Calculated properties

We ran r2SCAN+rVV10 shifted to the HSE06 gap on Br1 I1 Pa1 in No. 12 and found that its RI at 589 nm (along c) is 2.63, its n (E ∥ b, λ = 589 nm) is 3.28 and its refractive index along a* (λ = 589 nm) is 2.77.